Compound	System	Theory	Remark	Bader atomic charge Q of the attacked carbon centre [e]	Bader charge of the double bond's other C [e]
hydrogenated amorphous carbon (a-C:H) with 36% H (modelled as C96H54)	reaction C=C + H2O → C(OH)-CH of one molecule with one C=C bond, at one 1.33 Å bond picked as typical, with the attacked C bonded to 3 C, and the double bond's other C to 3 C at angles of 108° and 125° to the bond, before the molecule comes	r²SCAN+rVV10	the glass is a bond-switching model	-0.20	0.09